First-principles data

Task: estimate the LAK on r2SCAN geometries result for an O atom (bonded to 1 In and 2 Ga at 1.85 to 2.12 Å) in a-InGaZnO4 (low density, 5.53 g/cc) (pristine, quenched model 7) (remark: such values missed their lab check; a learned potential made the glass).
Answer: electric quadrupole coupling constant C_Q of the O-17 nucleus 5.31 MHz